Computed values

r²SCAN+rVV10 run on rhombohedral Rb3Ag3As2 in R-3m finished: calculated Kane energy of the transition across the least direct gap = 3.44 eV, calculated height of the onset of absorption above the band gap = 0.03 eV